DFT results

BiAu<sub>3</sub>Ca<sub>2</sub> (P6/mmm); r²SCAN; electronic DOS at the Fermi energy: 0.47 per eV per atom